DFT-HSE06 run on BaB2C8 [#14] finished: E_f = -0.18 eV atom⁻¹
r²SCAN+D4 run on BF13SOC2(0 1 1) slab [#1] finished: surface energy σ = 0.06 J m-2
DFT-HSE06 run on AlInO3 [#194] finished: calculated E_g = 4.11 eV
DFT-r2SCAN run on Ta6O [#12] finished: net magnetization = 0.00 μ_B/atom
r²SCAN+D4 run on CdSiTe3 [#162] finished: net magnetization = 0.00 μ_B/atom
r²SCAN+rVV10 run on PtSiS [#61] finished: net magnetization = 0.00 μ_B/atom
DFT-r2SCAN run on Al3AuK2Te6 [#15] finished: modulus of elasticity in shear = 11 GPa, E = 29 GPa
DFT-r2SCAN run on Ni13Co2(0 3 -1) slab [#2] finished: surface energy σ = 2.17 J m-2
DFT-r2SCAN run on Zn2CsAs2 [#139] finished: 300 K resistivity of 8-nm-wide square nanowires calculated with the r²SCAN functional = 33.4 μΩ-cm
DFT-r2SCAN run on Sc4CsSbS4 [#187] finished: net magnetization = 0.00 μ_B/atom
rev-vdW-DF2 run on r-BS finished: net magnetization = 0.00 μ_B/atom
r²SCAN's bands fitted to HSE06's (with spin-orbit coupling) run on Li4Ti4Ni5Ge5 [I-4], temperature: 600, bands: hse06, doping: 21 finished: bandgap of the input band structure (HSE06 with spin-orbit coupling, negative if the bands overlap) = 0.78 eV
r²SCAN with independent particles and HSE06's gap, where absorption reaches 1 per μm run on LiBO2 [#57], gap: HSE06, wavelength: 589, thickness: 500 finished: E(α = 1 μm⁻¹) = 7.95 eV
DFT-r2SCAN run on Sn4NaAs3(10-14) slab [#166] finished: WF = 4.41 eV
DFT-r2SCAN run on Pd3PtHg4 [I4/mmm], (112) surface finished: WF = 4.58 eV
DFT-r2SCAN run on CuNiMg2GeP [#25], spin-orbit: if heavy finished: ρ_ph(300 K) along the best-conducting direction (r2SCAN, SOC-corrected where applicable) = 16.09 μΩ-cm, maximum-to-minimum directional resistivity ratio from r2SCAN with any spin-orbit coupling correction = 1.34, r2SCAN Ziman electron-phonon resistivity at 77 K, SOC-corrected where applicable = 2.39 μΩ-cm, phonon-limited TCR at 300 K (r2SCAN, including any SOC correction) = 0.376 % per K, Drude relaxation time at 300 K (r2SCAN, with any spin-orbit correction) = 12.8 fs, bare plasma frequency from the r2SCAN functional, after any correction for spin-orbit effects = 4.60 eV